Simulation summary

When SrSiP2 (P212121) is calculated with r2SCANh, the calculated direct gap Eg^dir is 2.62 eV, the calculated Eg (with SOC) is 2.43 eV, the mass per unit volume is 3.20 g/cm³ and the E_compound − E_competing phases is 12 meV/atom. We ran r²SCAN on KLiAu (P4/nmm) and found that its formation enthalpy is -0.30 eV atom⁻¹. When UHf3C4 (Cmmm) is calculated with r²SCAN, the mass per unit volume is 12.89 g/cm³, the E_compound − E_competing phases is 19 meV/atom, the cohesive energy of the solid is 7.74 eV atom⁻¹ and the density of states at the Fermi level is 0.36 per eV per atom. When Ca7Cu8NiO16 (Fmm2) is calculated with r2SCAN+U, the cell volume per atom is 11.7 Å^3/atom. We ran r2SCAN+rVV10 on Cs2Na (P-3m1) and found that its highest magnetic moment on any atom is 0.12 Bohr magnetons, its μ_0M_s is 0.01 T, its magnitude of the spin polarisation of the Fermi-level density of states is 36 % and its ferromagnetic stabilization energy relative to the lowest competing magnetic order is 50 meV per magnetic atom. We ran r2SCAN+U+rVV10 on Co12[BO(OH)2](OH)23 (P1) (remark: the magnetic order is undecided) and found that its highest magnetic moment on any atom is 2.64 Bohr magnetons, its μ_0M_s is 0.44 T and its ferromagnetic stabilization energy relative to the lowest competing magnetic order is 0.0 meV per magnetic atom. We ran r2SCAN+rVV10 on ThO (Fm-3m) and found that its total magnetic moment per atom is 0.00 Bohr magnetons per atom. We ran r²SCAN on LiLa3Ta2O8F4 (C2/c) and found that its mass per unit volume is 6.61 g/cm³, its E_compound − E_competing phases is 17 meV/atom and its cohesive energy of the solid is 6.77 eV atom⁻¹. We ran HSE on Sc2Ga4O9 (C2/m) (carriers: electrons) and found that its smallest HSE06 direct gap between the first and second conduction bands near the band edge (up to 5 eV) is 0.63 eV. When ZrPbB (R-3m) is calculated with GGA-PBEsol, the modulus of elasticity in shear is 49 GPa and the elastic modulus (E) is 123 GPa. When TeO2 (P41212) is measured, the cohesive energy is 3.57 eV per atom (heats of formation). When TeO2 (tetragonal 422, P41212) is measured, the density is 5990 kg/m³. We ran r2SCAN+rVV10 on TeO2 (P42/mbc) and found that its mass per unit volume is 5.53 g/cm³, its E_compound − E_competing phases is 48 meV/atom and its cohesive energy of the solid is 3.79 eV atom⁻¹. When ZrTi5N6 (C2/m) is calculated with r²SCAN, the mass per unit volume is 5.77 g/cm³, the E_compound − E_competing phases is 39 meV/atom, the cohesive energy of the solid is 6.73 eV atom⁻¹ and the density of states at the Fermi level is 0.42 per eV per atom.